Calculated properties

At the optPBE-vdW level, Mn8Ga [I4/mmm] shows a D(E) averaged from about 0.2 eV below to about 0.2 eV above E_F of 1.198 states/eV per atom.
At the vdW-DF2 level, NbCo3B2 [P6/mmm] shows a D(E) averaged from about 0.2 eV below to about 0.2 eV above E_F of 0.544 states/eV per atom.
At the HSE06 level, Ag5Sn3 [C2/m] shows a D(E) averaged from about 0.2 eV below to about 0.2 eV above E_F of 0.290 states/eV per atom.
According to r²SCAN+SOC, Ge6MoTi2 [C222] has a D(E) averaged from about 0.2 eV below to about 0.2 eV above E_F of 0.311 states/eV per atom.
According to TM, CaIrLaZn [Amm2] ([001] axis strained uniaxially by -1.5%) has a D(E) averaged from about 0.2 eV below to about 0.2 eV above E_F of 0.664 states/eV per atom and a Fermi-surface average of v_F of 3.602 10⁵ m/s.
At the TASK level, AsCdCu [I41md] shows a D(E) averaged from about 0.2 eV below to about 0.2 eV above E_F of 0.279 states/eV per atom.
At the r²SCAN level, Ag2Cu3In5 [P3m1] (on the lattice of Ni2Cu3In5) (remark: doubtful) shows a D(E) averaged from about 0.2 eV below to about 0.2 eV above E_F of 0.313 states/eV per atom.
At the SCAN level, CMg2NTi4 [P-3m1] shows a D(E) averaged from about 0.2 eV below to about 0.2 eV above E_F of 0.609 states/eV per atom.
At the PBEsol level, Al3CoNb2 [R-3m] shows a D(E) averaged from about 0.2 eV below to about 0.2 eV above E_F of 0.800 states/eV per atom.
At the PBEsol level, an atomically thin sheet of ordered ZrSe0.75Te1.25 shows a D(E) averaged from about 0.2 eV below to about 0.2 eV above E_F of 0.284 states/eV per atom.
At the PBEsol level, Au3Co2Ti3 [P-62m] ([11-20]–[0001] shear strain: +1.12%) shows a D(E) averaged from about 0.2 eV below to about 0.2 eV above E_F of 0.760 states/eV per atom, a strain energy of 0.354 meV per atom and a shear stress of 0.701 GPa.
At the r²SCAN level, NiPd2Sn4 [Cm] ((010) in-plane biaxial strain of -1.5%) shows a D(E) averaged from about 0.2 eV below to about 0.2 eV above E_F of 0.367 states/eV per atom, a strain energy of 3.998 meV per atom and a half-trace of the in-plane stress tensor (compression negative) of -2.239 GPa.